First-principles data

Calculations on conduction electrons in MgO$_3$Zn$_2$ (space group Cc, No. 9) with HSE06 + SOC yield a thermopower at room temperature for a doping level of 1e+18 cm⁻³ of -339 μV K⁻¹, a thermopower at room temperature for a doping level of 1e+19 cm⁻³ of -156 μV K⁻¹ and a thermopower at room temperature for a doping level of 1e+20 cm⁻³ of -43 μV K⁻¹.

Calculations on conduction electrons in AgBSe$_2$ (space group C2/c, No. 15) with HSE06 + SOC yield a thermopower at room temperature for a doping level of 1e+18 cm⁻³ of -541 μV K⁻¹, a thermopower at room temperature for a doping level of 1e+19 cm⁻³ of -345 μV K⁻¹, a thermopower at room temperature for a doping level of 1e+20 cm⁻³ of -168 μV K⁻¹ and a thermopower at room temperature for a doping level of 1e+21 cm⁻³ of -59 μV K⁻¹.

With HSE06 + SOC, we obtain for conduction electrons in strontium diselenite (space group P$\bar{1}$, No. 2) a thermopower at room temperature for a doping level of 1e+18 cm⁻³ of -632 μV K⁻¹, a thermopower at room temperature for a doping level of 1e+19 cm⁻³ of -434 μV K⁻¹, a thermopower at room temperature for a doping level of 1e+20 cm⁻³ of -238 μV K⁻¹ and a thermopower at room temperature for a doping level of 1e+21 cm⁻³ of -61 μV K⁻¹.

With HSE06 + SOC, we obtain for conduction electrons in hafnium trisulphide (space group Cmcm, No. 63) a thermopower at room temperature for a doping level of 1e+18 cm⁻³ of -505 μV K⁻¹, a thermopower at room temperature for a doping level of 1e+19 cm⁻³ of -308 μV K⁻¹, a thermopower at room temperature for a doping level of 1e+20 cm⁻³ of -127 μV K⁻¹ and a thermopower at room temperature for a doping level of 1e+21 cm⁻³ of -32 μV K⁻¹.